Calculations on ZnRuTi2 (P4/mmm) (ε = +2% along [001], all other strain components zero) with GGA-PBEsol yield a DOS near EF (about ±0.2 eV) of 0.458 states/eV per atom, a Fermi velocity averaged over the Fermi surface of 3.159 10⁵ m/s, an elastic strain energy of 3.555 meV per atom and a σ (uniaxial, tension positive) of 3.740 GPa.
Calculations on Zn2AuTi (Fm-3m) with GGA-PBEsol yield a DOS near EF (about ±0.2 eV) of 0.771 states/eV per atom, a Fermi velocity averaged over the Fermi surface of 2.654 10⁵ m/s, a modulus of rigidity (Hill average) of 44.56 GPa, a Hill-averaged Young's modulus of 120.9 GPa, a C11 of 165.8 GPa and a C12 of 127.5 GPa.